When the D019 Cd₃Mg(0001) surface (space group No. 194) (12.6 Å film) is calculated with DFT (PBE), the mean NN distance is 3.149 Å, the slab thickness between the outermost nuclei is 10.59 Å and the smallest interatomic separation is 3.136 Å. When the ZrHfSe₄(112̄0) surface (space group No. 166) (4.9 Å film) is calculated with DFT (r2SCAN), the mean NN distance is 2.617 Å, the slab thickness between the outermost nuclei is 2.955 Å and the smallest interatomic separation is 2.610 Å. We ran DFT (PBEsol) on the AlIn₂NP₂(112̄0) surface (space group No. 156) (5.8 Å film) and found that its mean NN distance is 2.231 Å, its slab thickness between the outermost nuclei is 4.689 Å and its smallest interatomic separation is 2.074 Å. When the tetragonal strontium titanium oxide(100) surface (space group No. 140) (5.4 Å film) is calculated with DFT (LDA), the mean NN distance is 1.938 Å, the slab thickness between the outermost nuclei is 4.588 Å and the smallest interatomic separation is 1.755 Å.